DFT results

Crystal & System & Method & Remark & Result \\
\hline
amorphous Al2O3 with a surface OH density of 7.2 nm⁻² & C atom (bonded to 3 H and C) of intact adsorbed BuPO3H2, adsorbed at an areal density of 0.45/nm² & r²SCAN+rVV10 & one small patch, and a learned potential made the glass; the surface is metastable, as it has a lower form & bonded C–H distance 1.09 Å; carbon–carbon bond length 1.52 Å; height above the topmost non-hydrogen atom of the adsorbate-free surface 0.8 Å \\
W at the coincidence interface of Ir(111) with cubic (3C) SiC(111) terminated by Si & areal solute density 1/0.77 nm⁻², commensurate 4:3 surface cells, θ = 30°, ε(SiC) = 1.9%, 1.9% & r2SCAN & not checked against measurements; an idealized interface, with no sites tried inside the SiC; the conductor would break within itself first & surface segregation energy, substitutional solute in bulk Ir to the Ir fracture surface, negative if bound -0.37 eV \\
amorphous SiO2 surface with 4.1 OH groups per nm² & band of the Si-O stretch of OH bonded to Si (mixed with the motion of the slab's own bonds; the lower in wavenumber of 2 such; 4 modes per cell) at the reacting site before the step O-H* + SiMe3(NEt2) → O-SiMe2(NEt2)* + CH4, slab model with a cell area of 1.5 nm² & PBEsol & not checked against measurements; one small patch, and a learned potential made the glass; rough, from few k-points & in-plane IR intensity per cell (x + y) 580 km/mol \\
Ti-doped polar orthorhombic ZrO2 (Pca2₁) with Ti on 12.5% of cation sites & ε = -2% (biaxial), (001) film, Zr28Ti4O64 SQS supercell, uniform P reversal, oxygen moving across the cation planes via a Pbcm structure & r²SCAN+rVV10 & - & transition-state volume per cation 32.14 Å^3; theoretical E_g (at the transition state) 3.44 eV \\